crystal	space group	functional	n_a	refractive index for light polarized along the b axis	refractive index n_c (E ∥ c)
RbBiS₄C₄N₄	P2₁2₁2, orthorhombic	r2SCAN	1.785	2.131	2.044